DFT (LDA) predicts that HfO₂:Ce (Pca2₁, Ce on 6.25% of cation sites) (one Hf₃₀Ce₂O₆₄ quasi-random supercell as a single-domain (111) film, equibiaxial strain of -2%, Voigt axes set with 1 on the long axis and 3 on the polarization vector counted from the fluorite structure) (remark: not checked against measurements) has a piezoelectric modulus e33 of -1.93 C m⁻², a piezoelectric modulus e31 of -0.99 C m⁻², a piezoelectric modulus e32 of -1.45 C m⁻², a piezoelectric modulus e15 of -0.04 C m⁻² and a piezoelectric modulus e24 of 0.78 C m⁻².
hybrid DFT (HSE06) gives wurtzite Al₀.₆₇Sc₀.₃₃N with Ti on 8.33% of the cation sites and C on 8.33% of the anion sites (0 GPa, Al₂₈Sc₁₆Ti₄C₄N₄₄ quasirandom supercell, single configuration, one polar domain) (remark: not checked against measurements) a piezoelectric modulus e33 of 2.91 C m⁻², a piezoelectric modulus e31 of -0.72 C m⁻², a piezoelectric modulus e15 of -0.16 C m⁻² and an e31,eff of a substrate-clamped thin film of -2.88 C m⁻².
DFT (LDA) gives Pca2₁ ZrO₂ with 6.25% Lu on cation sites, compensated by vacancies on 1.56% of O sites (one Zr₃₀Lu₂O₆₃ quasi-random supercell as a single-domain (001) film, equibiaxial strain of 0%, Voigt axes set with 1 on the long axis and 3 on the polarization vector counted from the fluorite structure) (remark: not checked against measurements) a piezoelectric modulus e33 of -1.56 C m⁻², a piezoelectric modulus e31 of -0.78 C m⁻², a piezoelectric modulus e32 of -1.55 C m⁻², a piezoelectric modulus e15 of -0.10 C m⁻² and a piezoelectric modulus e24 of 0.77 C m⁻².
DFT (LDA) predicts that wurtzite ZnS with Cd on 25% of the cation sites (stress-free, one quasi-random Zn36Cd12S48 cell, single domain) (remark: not checked against measurements) has a piezoelectric modulus e33 of 0.28 C m⁻², a piezoelectric modulus e31 of -0.20 C m⁻², a piezoelectric modulus e15 of -0.14 C m⁻² and an e31,eff of a substrate-clamped thin film of -0.30 C m⁻².
DFT-PBEsol gives Pca2₁ HfO₂ with 3.12% Sr on cation sites, compensated by vacancies on 1.56% of O sites (one Hf₃₁SrO₆₃ quasi-random supercell as a single-domain (111) film, equibiaxial strain of -1%, Voigt axes set with 1 on the long axis and 3 on the polarization vector counted from the fluorite structure) (remark: not checked against measurements) a piezoelectric modulus e33 of -1.49 C m⁻², a piezoelectric modulus e31 of -1.27 C m⁻², a piezoelectric modulus e32 of -1.52 C m⁻², a piezoelectric modulus e15 of -0.18 C m⁻² and a piezoelectric modulus e24 of 0.61 C m⁻².
hybrid DFT (HSE06) predicts that wurtzite GaN containing 16.7 at.% ytterbium relative to total cations (0 GPa, Ga₄₀Yb₈N₄₈ quasirandom supercell, single configuration, one polar domain) (remark: not checked against measurements) has a piezoelectric modulus e33 of 1.28 C m⁻², a piezoelectric modulus e31 of -0.52 C m⁻², a piezoelectric modulus e15 of -0.30 C m⁻² and an e31,eff of a substrate-clamped thin film of -1.01 C m⁻².
DFT (r2SCAN) gives wurtzite GaN containing 4.17 at.% boron relative to total cations ((0001)-oriented film at +2% biaxial strain, single Ga₄₆B₂N₄₈ special quasirandom structure, monodomain) (remark: not checked against measurements) a piezoelectric modulus e33 of 0.93 C m⁻², a piezoelectric modulus e31 of -0.19 C m⁻², a piezoelectric modulus e15 of -0.12 C m⁻² and an e31,eff of a substrate-clamped thin film of -0.41 C m⁻².
DFT (r2SCAN) gives wurtzite AlN containing 4.17 at.% erbium relative to total cations (0 GPa, Al₄₆Er₂N₄₈ quasirandom supercell, single configuration, one polar domain) (remark: not checked against measurements) a piezoelectric modulus e33 of 1.53 C m⁻², a piezoelectric modulus e31 of -0.60 C m⁻², a piezoelectric modulus e15 of -0.32 C m⁻² and an e31,eff of a substrate-clamped thin film of -1.07 C m⁻².
hybrid DFT (HSE06) gives La,Ge-codoped polar orthorhombic (Pca2_1) ZrO₂ with La on 12.5% and Ge on 6.25% of the cation sites and compensating vacancies on 3.12% of the O sites (σ = 0, Zr₂₆La₄Ge₂O₆₂ SQS (one configuration), monodomain, direction 1 = longest axis, direction 3 = +P defined from the fluorite structure) (remark: not checked against measurements; the polar phase is strongly distorted; a more distorted form of the stress-free polar phase is lower) a piezoelectric modulus e33 of -0.66 C m⁻², a piezoelectric modulus e31 of -1.34 C m⁻², a piezoelectric modulus e32 of -0.81 C m⁻², a piezoelectric modulus e15 of -0.04 C m⁻² and a piezoelectric modulus e24 of 0.80 C m⁻².
r²SCAN+rVV10 gives wurtzite AlN containing 33.3 at.% lanthanum relative to total cations ((0001)-oriented film at +3% biaxial strain, single Al₃₂La₁₆N₄₈ special quasirandom structure, monodomain) (remark: not checked against measurements) a piezoelectric modulus e33 of 1.41 C m⁻², a piezoelectric modulus e31 of -0.63 C m⁻², a piezoelectric modulus e15 of -0.63 C m⁻² and an e31,eff of a substrate-clamped thin film of -1.25 C m⁻².
DFT-PBEsol predicts that Y,Gd-codoped polar orthorhombic (Pca2_1) Hf₀.₅Zr₀.₅O₂ with Y on 6.25% and Gd on 6.25% of the cation sites and compensating vacancies on 3.12% of the O sites (σ = 0, Hf₁₄Zr₁₄Y₂Gd₂O₆₂ SQS (one configuration), monodomain, direction 1 = longest axis, direction 3 = +P defined from the fluorite structure) (remark: not checked against measurements) has a piezoelectric modulus e33 of -0.66 C m⁻², a piezoelectric modulus e31 of 0.13 C m⁻², a piezoelectric modulus e32 of -1.07 C m⁻², a piezoelectric modulus e15 of 0.24 C m⁻² and a piezoelectric modulus e24 of 0.76 C m⁻².
DFT-PBEsol gives polar orthorhombic (Pca21) Hf0.5Zr0.5O2 with Al on 6.25% of the cation sites, compensating vacancies on 1.56% of the O sites and uncompensated vacancies on 3.12% of the O sites (stress-free, one quasi-random Hf15Zr15Al2O61 cell, single domain, axis 1 the long one and 3 along the polarization as counted from fluorite) (remark: not checked against measurements) a piezoelectric modulus e33 of -1.32 C m⁻², a piezoelectric modulus e31 of -1.40 C m⁻², a piezoelectric modulus e32 of -1.13 C m⁻², a piezoelectric modulus e15 of -0.22 C m⁻² and a piezoelectric modulus e24 of 0.91 C m⁻².
DFT-PBEsol predicts that HfO₂:(Lu,Nb) in the polar Pca2₁ phase, on 6.25% and 6.25% of cation sites respectively (σ = 0, Hf₂₈Lu₂Nb₂O₆₄ SQS (one configuration), monodomain, direction 1 = longest axis, direction 3 = +P defined from the fluorite structure) (remark: not checked against measurements) has a piezoelectric modulus e33 of -1.33 C m⁻², a piezoelectric modulus e31 of -1.66 C m⁻², a piezoelectric modulus e32 of -1.44 C m⁻², a piezoelectric modulus e15 of -0.24 C m⁻² and a piezoelectric modulus e24 of 0.73 C m⁻².
r²SCAN+rVV10 predicts that Y,Ce-codoped polar orthorhombic (Pca2_1) HfO₂ with Y on 12.5% and Ce on 6.25% of the cation sites and compensating vacancies on 3.12% of the O sites (σ = 0, Hf₂₆Y₄Ce₂O₆₂ SQS (one configuration), monodomain, direction 1 = longest axis, direction 3 = +P defined from the fluorite structure) (remark: not checked against measurements; the polar phase is strongly distorted) has a piezoelectric modulus e33 of -0.51 C m⁻², a piezoelectric modulus e31 of -0.20 C m⁻², a piezoelectric modulus e32 of -0.74 C m⁻², a piezoelectric modulus e15 of 0.19 C m⁻² and a piezoelectric modulus e24 of 0.54 C m⁻².
DFT-PBEsol gives wurtzite GaN containing 16.7 at.% dysprosium relative to total cations (0 GPa, Ga₄₀Dy₈N₄₈ quasirandom supercell, single configuration, one polar domain) (remark: not checked against measurements) a piezoelectric modulus e33 of 1.25 C m⁻², a piezoelectric modulus e31 of -0.54 C m⁻², a piezoelectric modulus e15 of -0.32 C m⁻² and an e31,eff of a substrate-clamped thin film of -1.04 C m⁻².
DFT-PBEsol gives Pca2₁ Hf₀.₅Zr₀.₅O₂ with 6.25% Gd on cation sites, compensated by vacancies on 1.56% of O sites (one Hf₁₅Zr₁₅Gd₂O₆₃ quasi-random supercell as a single-domain (111) film, equibiaxial strain of -2%, Voigt axes set with 1 on the long axis and 3 on the polarization vector counted from the fluorite structure) (remark: not checked against measurements) a piezoelectric modulus e33 of -1.78 C m⁻², a piezoelectric modulus e31 of -0.85 C m⁻², a piezoelectric modulus e32 of -1.62 C m⁻², a piezoelectric modulus e15 of -0.10 C m⁻² and a piezoelectric modulus e24 of 0.79 C m⁻².
r²SCAN+rVV10 gives layered La-doped Pca2₁ ZrO₂, La on 6.25% of cation sites filling adjacent cation planes ⊥ b in turn, with compensating vacancies on 1.56% of O sites (unstressed Zr₃₀La₂O₆₃ supercell, single-domain, long axis labelled 1, positive 3 along the polarization relative to the fluorite parent phase) (remark: not checked against measurements) a piezoelectric modulus e33 of -1.86 C m⁻², a piezoelectric modulus e31 of -1.84 C m⁻², a piezoelectric modulus e32 of -1.78 C m⁻², a piezoelectric modulus e15 of -0.37 C m⁻² and a piezoelectric modulus e24 of 0.70 C m⁻².
r²SCAN+rVV10 gives (Mg, Ta)-codoped w-AlN with Mg on 16.7% and Ta on 8.33% of cation sites ((0001)-oriented film at +3% biaxial strain, single Al₃₆Mg₈Ta₄N₄₈ special quasirandom structure, monodomain) (remark: not checked against measurements) a piezoelectric modulus e33 of 2.72 C m⁻², a piezoelectric modulus e31 of -0.43 C m⁻², a piezoelectric modulus e15 of -0.09 C m⁻² and an e31,eff of a substrate-clamped thin film of -1.99 C m⁻².
DFT (LDA) predicts that Gd,Ti-codoped polar orthorhombic (Pca2_1) ZrO₂ with Gd on 6.25% and Ti on 3.12% of the cation sites and compensating vacancies on 1.56% of the O sites (σ = 0, Zr₂₉Gd₂TiO₆₃ SQS (one configuration), monodomain, direction 1 = longest axis, direction 3 = +P defined from the fluorite structure) (remark: not checked against measurements) has a piezoelectric modulus e33 of -1.46 C m⁻², a piezoelectric modulus e31 of -0.64 C m⁻², a piezoelectric modulus e32 of -1.45 C m⁻², a piezoelectric modulus e15 of -0.05 C m⁻² and a piezoelectric modulus e24 of 0.86 C m⁻².
DFT-PBEsol gives wurtzite Al₀.₆₇Sc₀.₃₃N containing 8.33 at.% gallium relative to total cations ((0001)-oriented film at -2% biaxial strain, single Al₂₈Sc₁₆Ga₄N₄₈ special quasirandom structure, monodomain) (remark: not checked against measurements) a piezoelectric modulus e33 of 1.80 C m⁻², a piezoelectric modulus e31 of -0.77 C m⁻², a piezoelectric modulus e15 of -0.40 C m⁻² and an e31,eff of a substrate-clamped thin film of -1.75 C m⁻².
DFT (r2SCAN) predicts that Al,Si-codoped polar orthorhombic (Pca2_1) HfO₂ with Al on 6.25% and Si on 3.12% of the cation sites and compensating vacancies on 1.56% of the O sites (σ = 0, Hf₂₉Al₂SiO₆₃ SQS (one configuration), monodomain, direction 1 = longest axis, direction 3 = +P defined from the fluorite structure) (remark: not checked against measurements) has a piezoelectric modulus e33 of -1.62 C m⁻², a piezoelectric modulus e31 of -2.16 C m⁻², a piezoelectric modulus e32 of -1.49 C m⁻², a piezoelectric modulus e15 of -0.51 C m⁻² and a piezoelectric modulus e24 of 0.86 C m⁻².
DFT-PBEsol gives ZrO₂:(Al,Ta) in the polar Pca2₁ phase, on 6.25% and 6.25% of cation sites respectively (σ = 0, Zr₂₈Al₂Ta₂O₆₄ SQS (one configuration), monodomain, direction 1 = longest axis, direction 3 = +P defined from the fluorite structure) (remark: not checked against measurements) a piezoelectric modulus e33 of -1.74 C m⁻², a piezoelectric modulus e31 of -2.30 C m⁻², a piezoelectric modulus e32 of -2.00 C m⁻², a piezoelectric modulus e15 of -0.38 C m⁻² and a piezoelectric modulus e24 of 0.89 C m⁻².
DFT-PBEsol predicts that polar orthorhombic (Pca21) HfO2 with La on 6.25% of the cation sites and compensating vacancies on 1.56% of the O sites ((111) film at +1% biaxial strain, one quasi-random Hf30La2O63 cell, single domain, axis 1 the long one and 3 along the polarization as counted from fluorite) (remark: not checked against measurements) has a piezoelectric modulus e33 of -1.34 C m⁻², a piezoelectric modulus e31 of -1.97 C m⁻², a piezoelectric modulus e32 of -1.56 C m⁻², a piezoelectric modulus e15 of -0.35 C m⁻² and a piezoelectric modulus e24 of 0.61 C m⁻².
DFT (r2SCAN) gives Pca2₁ ZrO₂ with 3.12% Be on cation sites, compensated by vacancies on 1.56% of O sites (σ = 0, Zr₃₁BeO₆₃ SQS (one configuration), monodomain, direction 1 = longest axis, direction 3 = +P defined from the fluorite structure) (remark: not checked against measurements) a piezoelectric modulus e33 of -2.13 C m⁻², a piezoelectric modulus e31 of -1.77 C m⁻², a piezoelectric modulus e32 of -2.21 C m⁻², a piezoelectric modulus e15 of -0.06 C m⁻² and a piezoelectric modulus e24 of 0.73 C m⁻².
DFT (r2SCAN) gives wurtzite AlN containing 33.3 at.% gadolinium relative to total cations ((0001)-oriented film at +1% biaxial strain, single Al₃₂Gd₁₆N₄₈ special quasirandom structure, monodomain) (remark: not checked against measurements) a piezoelectric modulus e33 of 1.93 C m⁻², a piezoelectric modulus e31 of -0.70 C m⁻², a piezoelectric modulus e15 of -0.36 C m⁻² and an e31,eff of a substrate-clamped thin film of -1.65 C m⁻².
r²SCAN+rVV10 gives wurtzite GaN with Be on 16.7% of the cation sites and Zr on 16.7% of the cation sites (stress-free, one quasi-random Ga32Be8Zr8N48 cell, single domain) (remark: not checked against measurements) a piezoelectric modulus e33 of 1.98 C m⁻², a piezoelectric modulus e31 of -0.55 C m⁻², a piezoelectric modulus e15 of -0.21 C m⁻² and an e31,eff of a substrate-clamped thin film of -1.39 C m⁻².
DFT (LDA) predicts that Pca2₁ ZrO₂ with 6.25% K on cation sites, compensated by vacancies on 4.69% of O sites (σ = 0, Zr₃₀K₂O₆₁ SQS (one configuration), monodomain, direction 1 = longest axis, direction 3 = +P defined from the fluorite structure) (remark: not checked against measurements; a more distorted form of the stress-free polar phase is lower) has a piezoelectric modulus e33 of -1.54 C m⁻², a piezoelectric modulus e31 of -0.91 C m⁻², a piezoelectric modulus e32 of -1.83 C m⁻², a piezoelectric modulus e15 of -0.11 C m⁻² and a piezoelectric modulus e24 of 0.52 C m⁻².
DFT (r2SCAN) predicts that polar orthorhombic (Pca21) ZrO2 with Ga on 6.25% of the cation sites and compensating vacancies on 1.56% of the O sites ((001) film at +2% biaxial strain, one quasi-random Zr30Ga2O63 cell, single domain, axis 1 the long one and 3 along the polarization as counted from fluorite) (remark: not checked against measurements; the polar phase is strongly distorted) has a piezoelectric modulus e33 of -1.76 C m⁻², a piezoelectric modulus e31 of -2.69 C m⁻², a piezoelectric modulus e32 of -1.98 C m⁻², a piezoelectric modulus e15 of -0.51 C m⁻² and a piezoelectric modulus e24 of 0.79 C m⁻².
DFT (r2SCAN) predicts that wurtzite Ga₀.₇₅Sc₀.₂₅N containing 8.33 at.% yttrium relative to total cations (0 GPa, Ga₃₂Sc₁₂Y₄N₄₈ quasirandom supercell, single configuration, one polar domain) (remark: not checked against measurements) has a piezoelectric modulus e33 of 1.84 C m⁻², a piezoelectric modulus e31 of -0.54 C m⁻², a piezoelectric modulus e15 of -0.27 C m⁻² and an e31,eff of a substrate-clamped thin film of -1.49 C m⁻².
r²SCAN+rVV10 gives (Ca, Zr)-codoped w-AlN with Ca on 4.17% and Zr on 4.17% of cation sites (0 GPa, Al₄₄Ca₂Zr₂N₄₈ quasirandom supercell, single configuration, one polar domain) (remark: not checked against measurements) a piezoelectric modulus e33 of 1.73 C m⁻², a piezoelectric modulus e31 of -0.63 C m⁻², a piezoelectric modulus e15 of -0.33 C m⁻² and an e31,eff of a substrate-clamped thin film of -1.24 C m⁻².
DFT (r2SCAN) predicts that polar orthorhombic (Pca21) HfO2 with Gd on 6.25% of the cation sites and compensating vacancies on 1.56% of the O sites ((001) film at 0% biaxial strain, one quasi-random Hf30Gd2O63 cell, single domain, axis 1 the long one and 3 along the polarization as counted from fluorite) (remark: not checked against measurements) has a piezoelectric modulus e33 of -1.28 C m⁻², a piezoelectric modulus e31 of -1.67 C m⁻², a piezoelectric modulus e32 of -1.43 C m⁻², a piezoelectric modulus e15 of -0.28 C m⁻² and a piezoelectric modulus e24 of 0.59 C m⁻².
DFT (r2SCAN) predicts that polar Pca2₁ HfO₂ with cation-site Ta and anion-site N fractions of 12.5% and 6.25% respectively (σ = 0, Hf₂₈Ta₄O₆₀N₄ SQS (one configuration), monodomain, direction 1 = longest axis, direction 3 = +P defined from the fluorite structure) (remark: not checked against measurements) has a piezoelectric modulus e33 of -1.12 C m⁻², a piezoelectric modulus e31 of -2.19 C m⁻², a piezoelectric modulus e32 of -1.57 C m⁻², a piezoelectric modulus e15 of -0.40 C m⁻² and a piezoelectric modulus e24 of 0.69 C m⁻².